DFT results

Formula & Symmetry & Case & expt. & Theory & Remark & Ionization energy [eV] \\
\hline
YbF3 & - & (010) film, about 10 Å thick, with Br for the outermost F & - & HSE06 hybrid DFT & doubtful: the result may owe much to the strain of another method's geometry; 4f levels left out & 5.9 \\
Cu$_2$O (dicopper oxide) & #63 & (100)-oriented surface, 5.5 Å thick layer & Cu2O (Pn-3m): ionisation energy = 5.15 eV (photoemission threshold) & GGA-PBEsol & - & 4.8 \\
(010)-oriented ordered Sc$_{0.6}$In$_{0.2}$Ga$_{0.2}$N surface & #44 & 4.5 Å thick layer & - & r2SCAN+rVV10 & - & 4.2 \\
(100)-oriented ordered Hg$_{0.6}$Zn$_{0.4}$Te surface & #5 & 20.0 Å thick layer & - & optB88-vdW & - & 5.3 \\
MgCd4Se2Te3 & R3m & (11-20) surface, 8.9 Å film & - & GGA-PBEsol & - & 5.5 \\
(11$\bar{2}$0)-oriented NaBeP surface & #194 & 3.7 Å thick layer & - & SOGGA & - & 4.2 \\
(110)-oriented LiBa$_2$RuO$_6$ surface & #225 & 5.6 Å thick layer & - & HSE06 hybrid DFT & - & 5.9 \\
(11$\bar{2}$0)-oriented ZnInAsSe surface & #160 & 12.5 Å thick layer & - & HSE06 hybrid DFT & - & 5.7 \\
CrAsSe & P213 & (001) surface, 12.1 Å film & - & HSE12 & doubtful: the run may have ended in a false, metastable or unconverged electronic or spin state & 5.6 \\
K$_2$MgGeSe$_4$ & - & (100)-oriented slab, slab thickness of about 12 Å, indexed in the ordered cell, Se atoms nearest the surface replaced with Te & - & GGA-PBEsol & - & 5.7 \\
TaMoReSe$_6$ & - & point defect Br$_{\mathrm{Se}}$ (next to 1 Mo and 2 Re) in a sheet, 1-in-18 replacement & - & GGA-PBEsol & doubtful & 4.2 \\
PbSnSSe & Pm & sheet, 1 layer & - & r2SCAN meta-GGA & doubtful & 5.1 \\
LaCuS2 & P3m1 & (11-20) surface, 10.1 Å film & - & HSE12 & - & 4.9 \\
CdHg2Se2Te & Cmc21 & (100) surface, 13.2 Å film & - & DFT-LDA & - & 5.4 \\
(010)-oriented ordered MgGe$_{0.5}$Si$_{0.5}$O$_3$ surface & #14 & 5.0 Å thick layer & - & MS0 & - & 6.2 \\
(010)-oriented BaAs$_3$ surface & #14 & 7.8 Å thick layer & - & HSE06 hybrid DFT & - & 4.0 \\
(010)-oriented Sr$_2$ZnPBi surface & #11 & 8.9 Å thick layer & - & r2SCAN meta-GGA & - & 4.1 \\
(001)-oriented YScInN$_3$ surface & #129 & 13.9 Å thick layer & - & TASK & - & 2.6 \\
(001)-oriented Li$_9$BiSb$_2$ surface & #71 & 13.9 Å thick layer & - & LAK & - & 3.7 \\
(010)-oriented ordered Mg$_{0.2}$Hg$_{0.8}$Te surface & #160 & 9.2 Å thick layer & - & HISS & - & 5.7 \\
Ga2AlB2As5 & R3m & (11-20) surface, 7.5 Å film & - & GGA-PBEsol & - & 5.1 \\
(010)-oriented ScSbTe$_3$ surface & #62 & 8.4 Å thick layer & - & r2SCAN meta-GGA & - & 5.2 \\
Ca4AuAgN2 & Amm2 & (010) surface, 7.0 Å film & - & HISS & - & 3.2 \\
(11$\bar{2}$0)-oriented BeZnS$_2$ surface & #8 & 3.6 Å thick layer & - & HSEsol & - & 7.3 \\